formula & case & theory & remark & ΔE_B(O 1s, initial state) with respect to the pristine-film O average [eV] & initial-state contribution to the O 1s binding energy shift, referenced to the same atom with no defect present [eV] \\
\hline
amorphous ternary oxide containing indium and gallium in a mole ratio of 1 to 1 & O atom (bonded to 2 In and 1 Ga; 2.90 Å from the defect) at interstitial H (charge -1; as H on metal; nearest metals In at 1.8 Å, In at 2.1 Å, Ga at 2.7 Å, In at 3.2 Å and Ga at 3.4 Å) & DFT (r2SCAN) & not checked against measurements; a learned potential made the glass; usually not the lowest form at this charge; includes a lasting rearrangement of the glass; without the cell's charged background, about 0.2 eV higher per unit of positive charge; with the core hole its sign may differ & -0.69 & 0.10 \\